Calculated properties

DFT (r2SCAN) run on SrTa2S4 in Pmm2 finished: volume = 21.0 Å³/atom
DFT (r2SCAN) run on ThMgGe in Pnma, No. 62 finished: volume = 23.8 Å³/atom